HISS gives Ca4Ni4Si3Ge [R3] ((0001) in-plane biaxial strain of +1.5%) a theoretical energy band gap of 0.00 eV.
HSE06+D3(BJ) gives TiVSn2S8 [P-3m1] a highest spin magnetic moment among all atomic sites of 1.188 μB.
DFT (r2SCAN) predicts that SrZn5Se6 [C2/m] has a harmonic mean of the directional hole effective masses of 0.832 m_e.
DFT (PBEsol) gives TaRu7 [Fm-3m] a D(E) averaged from about 0.2 eV below to about 0.2 eV above E_F of 0.959 states/eV per atom.